crystal, symmetry, system, method, result
PbCdBr4, P2/m, "2D slab, number of layers: 2", rev-vdW-DF2, mean distance to the nearest neighbour 2.859 Å; height between the outermost atoms 9.682 Å; mean spacing of the layers 6.319 Å
HfIrSi2, Pmn21, "(100) facet, film thickness 12.1 Å", DFT-PBE, mean distance to the nearest neighbour 2.513 Å; distance between the film's outermost nuclei 10.53 Å; shortest distance between two atoms 2.338 Å
InAlN2, P3m1, "(11-20) facet, film thickness 5.0 Å", DFT-PBE, mean distance to the nearest neighbour 1.915 Å; distance between the film's outermost nuclei 3.614 Å; shortest distance between two atoms 1.816 Å
Mg2Pb, -, "(110) film, about 10 Å thick, with Cd for the outermost Pb", DFT-PBE, mean distance to the nearest neighbour 2.940 Å; height between the outermost atoms 7.476 Å; distance from a replaced site to the nearest atom of the rest of the film 2.913 Å
IrCo2, P-3m1, "(11-20) surface, 6.6 Å film", DFT-PBE, mean distance to the nearest neighbour 2.422 Å; distance between the film's outermost nuclei 5.139 Å; shortest distance between two atoms 2.358 Å
NiFe, R-3m, "(10-10) facet, film thickness 5.0 Å", DFT-PBEsol, mean distance to the nearest neighbour 2.414 Å; distance between the film's outermost nuclei 4.149 Å; shortest distance between two atoms 2.391 Å
Pd2GeSi, Pmn21, "(100) facet, film thickness 7.0 Å", DFT-PBEsol, mean distance to the nearest neighbour 2.408 Å; distance between the film's outermost nuclei 5.263 Å; shortest distance between two atoms 2.344 Å
NaTl-type LiCd, Fd-3m, "(111) surface, 15.3 Å film", DFT-PBEsol, mean distance to the nearest neighbour 2.820 Å; distance between the film's outermost nuclei 14.07 Å; shortest distance between two atoms 2.764 Å
BeSiCTe, R3m, "2D slab, 1-layer", PBE+D3(BJ), mean distance to the nearest neighbour 2.020 Å; height between the outermost atoms 3.447 Å; lattice constant a 3.465 Å
In2Ga3As5, I-4m2, "(100) facet, film thickness 4.1 Å", DFT-PBEsol, mean distance to the nearest neighbour 2.447 Å; distance between the film's outermost nuclei 3.141 Å; shortest distance between two atoms 2.393 Å
HfTiGeSi3, C2, "(100) facet, film thickness 4.3 Å", DFT-PBEsol, mean distance to the nearest neighbour 2.494 Å; distance between the film's outermost nuclei 2.412 Å; shortest distance between two atoms 2.418 Å
HfZrO4, I41/a, "(110) facet, film thickness 7.2 Å", DFT-PBE, mean distance to the nearest neighbour 2.023 Å; distance between the film's outermost nuclei 5.696 Å; shortest distance between two atoms 2.007 Å
Na6SbBi, P-6m2, "(11-20) facet, film thickness 8.0 Å", DFT-PBEsol, mean distance to the nearest neighbour 3.063 Å; distance between the film's outermost nuclei 5.462 Å; shortest distance between two atoms 2.978 Å
MoFe3, P63/mmc, "(0001) facet, film thickness 8.1 Å", DFT-PBEsol, mean distance to the nearest neighbour 2.443 Å; distance between the film's outermost nuclei 6.024 Å; shortest distance between two atoms 2.429 Å
NiSi2, Fm-3m, "(110) facet, film thickness 7.6 Å", DFT-PBEsol, mean distance to the nearest neighbour 2.311 Å; distance between the film's outermost nuclei 5.692 Å; shortest distance between two atoms 2.272 Å
TaNbO5, Cm, "(010) facet, film thickness 9.6 Å", DFT-PBE, mean distance to the nearest neighbour 1.881 Å; distance between the film's outermost nuclei 8.685 Å; shortest distance between two atoms 1.786 Å